* Si(SiH₃)₂(OH)-H + HO₂⁻ reaction (aqueous Si-H oxidation, cluster model of Si), 3 additional explicit water molecules, 1 M etchant, stepwise oxidation: r2SCAN-D4/SMD//B3LYP-D4 (remark: this method missed its lab check) Gibbs free energy barrier at 25 °C (largest rise from the reactants or any preceding minimum) 31.7 kJ mol⁻¹, lg(k/s⁻¹) per bond from Eyring theory at 25 °C and c(etchant) = 1 mol/L 7.2
* OH⁻-mediated Ge–Si bond scission in the SiGe model cluster Ge(SiH₃)₂F-SiH₃ in water, 3 extra explicit H2O, [etchant] = 1 M, associative pathway: ωB97M-V/SMD//B3LYP-D4 (remark: this method missed its lab check; ωB97M-V's barriers for Ge and SiGe are far above those from measured etch rates) Gibbs free energy barrier at 25 °C (largest rise from the reactants or any preceding minimum) 125.7 kJ mol⁻¹, lg(k/s⁻¹) per bond from Eyring theory at 25 °C and c(etchant) = 1 mol/L -9.2, log_10 of the per-bond second-order Eyring rate constant (M⁻¹ s⁻¹) at 25 °C in the dilute limit -6.1